First-principles data

Crystal; Case; Functional; Remark; log10 of the reverse reaction rate per site in s⁻¹ at unit coverages and 300 °C
breakdown of Mo(PF₂)₂(PF₃)₃ already adsorbed on molybdenum (110) into Mo(PF₂)(PF₃)₃* and PF₂*; -; harmonic transition-state theory on optB88-vdW//rev-vdW-DF2; "the same calculation in rev-vdW-DF2 missed its lab check on barriers; the path may not begin at the reactant's pose"; 7.9
the reaction acac* + N2H4* → Hacac* + NH2NH* on Ru(0001); Hacac: acetylacetone (enol), acac: acetylacetonate; harmonic transition-state theory on rev-vdW-DF2; "this method missed its lab check on barriers; close to its periodic image, so may depend on the cell's size"; 10.7